compound & symmetry & theory & result \\
\hline
cubic AuGaCr$_{4}$S$_{8}$ & #216 & r²SCAN & mean phonon frequency (Au) 62 cm-1; mean phonon frequency (Ga) 173 cm-1; mean phonon frequency (Cr) 233 cm-1; mean phonon frequency (S) 279 cm-1 \\
triclinic C$_{10}$H$_{12}$FeN$_{6}$O$_{2}$PdS$_{4}$ & #2 & r2SCAN+rVV10 & mean phonon frequency (S) 261 cm-1 \\
CuPtPS2 & Cmc21 & r²SCAN & mean phonon frequency 251 cm-1; Debye temperature of the mean phonon frequency 482 K; widest phonon gap 54 cm-1; zero point energy 46.7 meV/atom; isochoric specific heat at 298 K 0.306 J/(g K) \\
orthorhombic Sr$_{3}$SnSe$_{4}$ & #25 & r2SCAN+rVV10 & mean phonon frequency (Sr) 117 cm-1; mean phonon frequency (Sn) 78 cm-1; mean phonon frequency (Se) 117 cm-1 \\
hexagonal Zr$_{3}$Cu$_{4}$Ge$_{2}$ & #189 & r²SCAN & mean phonon frequency (Zr) 164 cm-1; mean phonon frequency (Cu) 162 cm-1; mean phonon frequency (Ge) 196 cm-1 \\
monoclinic CaBi$_{2}$RuO$_{8}$ & #10 & r²SCAN & mean phonon frequency 309 cm-1; Debye temperature of the mean phonon frequency 593 K; widest phonon gap 35 cm-1; zero point energy 57.5 meV/atom; isochoric specific heat at 298 K 0.353 J/(g K) \\
rhombohedral CaAl$_{2}$As$_{2}$O$_{7}$ & #155 & r²SCAN & mean phonon frequency (Ca) 184 cm-1; mean phonon frequency (Al) 485 cm-1; mean phonon frequency (As) 239 cm-1; mean phonon frequency (O) 462 cm-1 \\
orthorhombic RbSr$_{4}$(BO$_{3}$)$_{3}$ & #40 & r²SCAN & mean phonon frequency (Rb) 96 cm-1; mean phonon frequency (Sr) 147 cm-1; mean phonon frequency (B) 887 cm-1; mean phonon frequency (O) 447 cm-1 \\
Sm3SbO3 & C2/m & r²SCAN & mean phonon frequency (Sm) 126 cm-1; mean phonon frequency (Sb) 105 cm-1; mean phonon frequency (O) 373 cm-1 \\
monoclinic Lu$_{2}$Si$_{2}$O$_{7}$ & #14 & r²SCAN & mean phonon frequency (Lu) 136 cm-1; mean phonon frequency (Si) 596 cm-1; mean phonon frequency (O) 497 cm-1 \\
monoclinic NaSi & #15 & r²SCAN & mean phonon frequency (Na) 135 cm-1; mean phonon frequency (Si) 242 cm-1 \\
orthorhombic ZnV$_{3}$O$_{8}$ & #45 & r2SCAN+U & mean phonon frequency (Zn) 166 cm-1; mean phonon frequency (V) 376 cm-1; mean phonon frequency (O) 443 cm-1 \\